Simulation summary

formula; symmetry; method; average electron effective mass [m_e]
Cm4Se7S; P1; r2SCAN meta-GGA; 0.43